Compound; Space group; Case; Theory; Remark; Result
one In atom filling a single Al vacancy in the top atomic layer of the Al-terminated (100) facet of NiAl; -; -; rev-vdW-DF2; run without spin, though it may be magnetic; "height of In above the clean surface's top atoms 0.77 Å; displacement of In from the lattice site 0.77 Å; distance from In to the nearest Ni 2.97 Å; distance from In to the nearest Al 2.97 Å; Bader charge of In -0.02 e; largest displacement of a host atom 0.05 Å"
ruthenium aluminide; No. 221; H-O interstitial pair, CsCl type structure, 108-site supercell, 2.65 Å apart, sharing 1 host neighbour, H beside 2 Ru and 2 Al, O beside 2 Al and 2 Ru; r²SCAN; -; "change in the relaxation volume on pairing 0.0 Å³; largest displacement of a host atom 0.37 Å; Bader charge of H -0.55 e; shortest H-Ru distance 1.70 Å; Bader charge of O -1.42 e; shortest O-Al distance 1.80 Å"
clean (111) surface of copper; -; As atom (bonded to 2 H and C, and to Cu of the surface) of intact adsorbed AsH2(tBu), coverage 1.14 per nm²; r2SCAN ΔSCF on r2SCAN+rVV10 geometries; "its lab check passed, but had no case like this; its calibration, in a metal, may not carry over"; core-level As 3d5/2 binding energy (from the Fermi level, calibrated to one measured line) 42.45 eV
amorphous In-Zn oxide (In:Zn = 2:1); -; 24 Zn atoms, defect-free, quenched sample 7; LAK on r2SCAN geometries; "such values missed their lab check; a learned potential made the glass"; "mean size of the quadrupole coupling C_Q of ⁶⁷Zn (over all) 20.3 MHz; mean size of the quadrupole coupling C_Q of ⁶⁷Zn (over the 15 bonded to 4 O) 22.3 MHz; mean size of the quadrupole coupling C_Q of ⁶⁷Zn (over the 9 bonded to 5 O) 16.9 MHz"
clean (10-10) surface of β-Si3N4; -; "C atom (bonded to 3 H and Si; C-Si 1.84 Å; one of 2 alike) of intact adsorbed SiMe3(NMe2), coverage 0.76 per nm²"; r2SCAN on r2SCAN+rVV10 geometries; a bond of the surface opens; "Bader charge of C (ground state) -0.85 e; Bader charge of C (with the core hole, counting its charge) -1.45 e; adsorbate's gain of Bader electrons with the core hole (which overstates the charge transfer) 0.10"
elementary step N2O* → NO* + N* on the Ir(111) surface precovered by 2.5 Me-amd nm⁻²; -; 1.61 nm² cell, Me-amd: N,N'-dimethylacetamidinate; optB88-vdW//rev-vdW-DF2; "the same calculation in rev-vdW-DF2 missed its lab check on clean surfaces' barriers; the barrier may be too high, as the path starts above the reactants' lowest state; the clean surface's cell may differ in width"; energy of the transition state less that on the clean surface, both relative to the gas -0.15 eV
amorphous In-Ga mixed oxide with a molar In-to-Ga ratio of 2:1; -; "In atom (bonded to 5 O; 2.82 Å from the defect) at an O vacancy (charge +2; the missing O was bonded to 4 In; nearest metals In at 2.3 Å, In at 2.4 Å, In at 2.5 Å, In at 2.8 Å and In at 3.0 Å)"; r²SCAN; "such values missed their lab check, which had only other elements; a learned potential made the glass"; "quadrupole coupling C_Q of ¹¹⁵In 314 MHz; field-gradient asymmetry η 0.75"
amorphous 2:3:1 indium-gallium-zinc oxide; -; "O atom (bonded to 1 In and 2 Ga; 3.25 Å from the defect) at an O vacancy holding one H (charge -1; as H on metal; the missing O was bonded to 2 In and 2 Ga; nearest metals Ga at 1.8 Å, In at 2.4 Å, Ga at 2.5 Å, In at 3.1 Å and In at 3.3 Å)"; r²SCAN; "such values missed their lab check; a learned potential made the glass; it may ionize in a larger cell; metals trap two of the electrons, and in HSE06 such forms are almost never as stable as charge +1"; "quadrupole coupling C_Q of ¹⁷O 5.74 MHz; field-gradient asymmetry η 0.38"